- BaAl2Sn2 (P4/nmm): r2SCAN meta-GGA L* value 80, a* value -1, CIE b* -4, C* (CIELAB color) 4